{"formula": "Ca6Mg2O", "sg": "Fm-3m", "xc": "r²SCAN", "formation enthalpy [eV per atom]": -0.69}
{"formula": "monoclinic Ti4S6TeSe", "sg": "Cm", "xc": "rev-vdW-DF2", "formation enthalpy [eV per atom]": -1.34}
{"formula": "orthorhombic RuSr2KO5", "sg": "Immm", "xc": "HSE", "remark": "not the ground state; doubtful: it includes the strain energy of another functional's geometry", "formation enthalpy [eV per atom]": -1.99}
{"formula": "monoclinic Zn4Mg2S5Te", "sg": "Cm", "xc": "GGA-PBEsol", "formation enthalpy [eV per atom]": -0.89}
{"formula": "monoclinic CrPS3Te", "sg": "C2/m", "xc": "r²SCAN", "remark": "doubtful: it includes the strain energy of another functional's geometry", "formation enthalpy [eV per atom]": -0.50}
{"formula": "monoclinic CdPbBr2I2", "sg": "C2/m", "xc": "r2SCAN+D3(BJ)", "formation enthalpy [eV per atom]": -1.09}
{"formula": "trigonal Mg2BaN2O8", "sg": "P-3", "xc": "MACE-MPA-0+D3(BJ) (machine-learned potential)", "formation enthalpy [eV per atom]": -1.49}
{"formula": "tetragonal Pd2Rb3CsH8", "sg": "P-4", "xc": "SevenNet-l3i5 (machine-learned potential)", "formation enthalpy [eV per atom]": -0.27}